reaction Ir(EtCp)(cod)(g) + 15 (CH3)2NNH2(g) → Ir(s) + 15 CH3NCH2(g) + 15 HCN(g) + 51/2 H2(g), cod: 1,5-cyclooctadiene / ωB97M-V with measured sublimation enthalpies (remark: this method missed its lab check) / ΔHr at 298 K: 21.63 eV
reaction Ru(cymene)(tmm)(g) + 7/2 chd(g) → Ru(s) + 35/6 C6H6(g) + 13/2 H2(g), chd: 1,3-cyclohexadiene, cymene: p-cymene, tmm: trimethylenemethane / ωB97M(2) with measured sublimation enthalpies (remark: the same calculation in ωB97M-V missed its lab check) / ΔHr at 298 K: -0.01 eV
reaction Rh(acac)(CO)2(g) + 3/2 N2H4(g) → Rh(s) + 3 HCN(g) + 4 CO(g) + 5 H2(g), acac: acetylacetonate / ωB97M-V with measured sublimation enthalpies (remark: this method missed its lab check) / ΔHr at 298 K: 4.88 eV
reaction MoO2(acac)2(g) + 4 HCHO(g) → Mo(s) + 2 C2H2(g) + 10 CO(g) + 9 H2(g), acac: acetylacetonate / CCSD(T) with measured sublimation enthalpies / ΔHr at 298 K: 10.25 eV